ordered InP0.5As0.5 (space group No. 160) by HSEsol => calculated lowest direct bandgap 0.666 eV
MgO (space group P4/nmm) by SevenNet-l3i5 (machine-learned potential) (remark: doubtful: it includes the strain energy of another functional's geometry) => E_f -2.27 eV/atom [experimental value: MgO (Fm-3m): formation enthalpy -602 kJ/mol (298 K)]
SnVSe4 (space group No. 7) by MACE-MPA-0 (machine-learned potential) => E_f -0.34 eV/atom
rock-salt KBr (space group Fm-3m) by GW (G₀W₀@LDA) => calculated lowest direct bandgap 6.943 eV [experimental value: band gap 7.4 eV (rock salt, mostly low-temperature values)]
In3B2PSb4 (space group R3m) by MACE-MPA-0 (machine-learned potential) => compression modulus 47 GPa
NiCu3 (space group No. 65) by DFT (LDA) (remark: doubtful: it includes the strain energy of another functional's geometry) => E_f 0.05 eV/atom
zincblende InN by DFT (LDA) => modulus of rigidity (Hill average) 49.97 GPa, Hill Young's modulus EH 133.7 GPa, total energy per atom referenced to the wurtzite (B4) structure 10.71 meV per atom, VRH Poisson's ratio 0.338, empirically predicted hardness HV 7.545 GPa, polycrystalline P-wave velocity 5.408 km/s [experimental value: InN (wurtzite, P63mc): Knoop hardness 1140 kgf/mm²]
ordered FeS0.5Se0.5 (space group No. 11) by PET-OMat-S (machine-learned potential) => E_f -0.08 eV/atom
TiWSi4 (space group Amm2), -2.4% uniaxial strain along [001] by DFT-PBEsol => mean atomic volume 13.6 Å³/atom
KBiZr2O6 (space group No. 123) by DFT-PBEsol => mean atomic volume 13.9 Å³/atom
WSSe, sheet, +1.5% biaxial strain in its plane by WC (remark: without LO-TO splitting) => highest Γ-point phonon frequency 407 cm⁻¹
chalcopyrite CuGaTe2 (space group I-42d) by DFT-PBEsol => density 6.027 g cm⁻³, mean NN distance 2.566 angstrom, lattice parameter a 5.984 angstrom, unit-cell parameter c 11.95 angstrom, average Ga-site bond length (4 nearest neighbors) 2.642 angstrom [experimental value: density 5.99 g/cm³ (chalcopyrite), a = 6.013, c = 11.93 Å (chalcopyrite, 298 K)]